First-principles data

Compound & Symmetry & System & Method & Remark & Result \\
\hline
Sn2GeSi & P-4m2 & -1% biaxial strain in the (001) plane & PBE+D3(BJ) & - & lowest optical-branch frequency at the BZ center (negative for an imaginary mode) 51.69 cm⁻¹ \\
CsICl2 & R-3m & +1.5% shear strain between [0001] and [1-100] & MACE-MPA-0 (machine-learned potential) & - & lowest optical-branch frequency at the BZ center (negative for an imaginary mode) 31.13 cm⁻¹ \\
wurtzite indium antimonide & - & biaxially strained by -1.5% in the (0001) plane & DFT (LDA) & - & lowest optical-branch frequency at the BZ center (negative for an imaginary mode) 27.76 cm⁻¹ \\
SnSrO$_2$ & P4mm, no. 99 & - & PBE+D3(BJ) & - & lowest optical-branch frequency at the BZ center (negative for an imaginary mode) 143.2 cm⁻¹; one-third of the trace of the high-frequency dielectric tensor 7.872; polarization-averaged long-wavelength refractive index 2.806 \\
ordered Cd$_{0.5}$Zn$_{0.5}$Te & P$\bar{4}$m2, no. 115 & - & PBE+D4+SOC & - & lowest optical-branch frequency at the BZ center (negative for an imaginary mode) 37.82 cm⁻¹ \\
GeSO$_3$ & P2$_1$/m, no. 11 & - & DFT (LDA) & doubtful: it relaxed to a cell whose proportions differ from the given one's by over 8% & lowest optical-branch frequency at the BZ center (negative for an imaginary mode) 86.16 cm⁻¹ \\
Pt$_2$CoFe & Fm$\bar{3}$m, no. 225 & - & DFT-PBEsol & not the ground state & lowest optical-branch frequency at the BZ center (negative for an imaginary mode) 89.09 cm⁻¹ \\
NiScO$_3$ & R3, no. 146 & - & PET-OMat-S (machine-learned potential) & - & lowest optical-branch frequency at the BZ center (negative for an imaginary mode) 163.3 cm⁻¹ \\
CaNa & P4/mmm, no. 123 & at the lattice parameters of SrCa & SevenNet-0 (machine-learned potential) & - & lowest optical-branch frequency at the BZ center (negative for an imaginary mode) 65.86 cm⁻¹ \\
SiSeH2 & P4/mmm & on the lattice of SiTeH2 & DFT-PBE & - & lowest optical-branch frequency at the BZ center (negative for an imaginary mode) -278.9 cm⁻¹ \\
ordered W$_{0.5}$Mo$_{0.5}$N & Pmc2$_1$, no. 26 & - & DFT-PBEsol & - & lowest optical-branch frequency at the BZ center (negative for an imaginary mode) 74.32 cm⁻¹ \\
B$_4$N$_3$As & P$\bar{6}$m2, no. 187 & at the lattice parameters of B$_4$N$_3$P & PBE+D3(BJ) & - & lowest optical-branch frequency at the BZ center (negative for an imaginary mode) -644.9 cm⁻¹ \\
Ga$_2$La & P6/mmm, no. 191 & - & DFT-r2SCAN & - & lowest optical-branch frequency at the BZ center (negative for an imaginary mode) 56.58 cm⁻¹ \\
MoS2 & - & sheet, +0.8% uniaxial strain in its plane, at right angles to a shortest lattice vector & PET-OMAD-S (machine-learned potential) & - & lowest optical-branch frequency at the BZ center (negative for an imaginary mode) 261.2 cm⁻¹ \\
NbTiBa$_2$O$_6$ & P4/mmm, no. 123 & under 10 GPa pressure & MACE-MPA-0 (machine-learned potential) & - & lowest optical-branch frequency at the BZ center (negative for an imaginary mode) 102.6 cm⁻¹ \\
Al$_2$RhRu & P4/mmm, no. 123 & uniaxial [110] strain of +2%, laterally clamped & DFT-PBE & - & lowest optical-branch frequency at the BZ center (negative for an imaginary mode) 124.5 cm⁻¹ \\
tetragonal yttrium oxychloride & P4/nmm, no. 129 & - & DFT (LDA) & - & lowest optical-branch frequency at the BZ center (negative for an imaginary mode) 108.9 cm⁻¹; one-third of the trace of the high-frequency dielectric tensor 4.504; polarization-averaged long-wavelength refractive index 2.122; linear birefringence (e-ray index minus o-ray index) -0.057 \\
AlZrB$_4$ & Pmmm, no. 47 & (001) plane strained biaxially by +2%, remaining dimensions unchanged & PET-MAD-S 1.6 (machine-learned potential) & - & lowest optical-branch frequency at the BZ center (negative for an imaginary mode) 122.5 cm⁻¹ \\
TiWAgCu & P4mm & - & PET-OMat-S (machine-learned potential) & - & lowest optical-branch frequency at the BZ center (negative for an imaginary mode) 110.3 cm⁻¹ \\
BaCdAsF & P4/nmm & +1% uniaxial strain along [001] & DFT-PBEsol & - & lowest optical-branch frequency at the BZ center (negative for an imaginary mode) 57.92 cm⁻¹ \\
CdMgPI & P3m1, no. 156 & - & PBEsol+D3(BJ) & - & lowest optical-branch frequency at the BZ center (negative for an imaginary mode) 30.34 cm⁻¹ \\
CdPSe3 & - & sheet, +1% biaxial strain in its plane & DFT-PBEsol & - & lowest optical-branch frequency at the BZ center (negative for an imaginary mode) 11.69 cm⁻¹ \\
gallium arsenide (GaAs) & P6$_3$/mmc, no. 194 & at the lattice parameters of AlAs & GFN1-xTB (tight binding) & doubtful: it relaxed to a cell whose proportions differ from the given one's by over 8% & lowest optical-branch frequency at the BZ center (negative for an imaginary mode) 120.0 cm⁻¹ \\
Al$_2$InScN$_4$ & P3m1, no. 156 & biaxially strained by -3% in the (10$\bar{1}$0) plane & DFT-PBEsol & - & lowest optical-branch frequency at the BZ center (negative for an imaginary mode) 70.73 cm⁻¹; one-third of the trace of the high-frequency dielectric tensor 5.923; polarization-averaged long-wavelength refractive index 2.434 \\